DFT results

- monoclinic hafnium dioxide, N–N defect pair (N_i–N_i), -1 charge state, C_i symmetry: RPBE at r2SCAN's lattice N–N bond length at the defect 1.167 angstrom